At the DFT-r2SCAN level, an H atom (neighbours In at 1.89 Å (which has 5 O), In at 1.90 Å (5 O); nearest O at 2.68 and 2.73 Å) at interstitial H (charge -1; as H on metal; nearest metals In at 1.9 Å, In at 1.9 Å, Ga at 2.8 Å, Ga at 2.8 Å and Zn at 3.2 Å) in amorphous InGaZnO4 (remark: such values missed their lab check, which had only other elements; a learned potential made the glass; usually not the lowest form at this charge; includes a lasting rearrangement of the glass) shows a NQCC C_Q for ²H of 0.069 MHz and an asymmetry parameter η of the electric field gradient tensor of 0.14.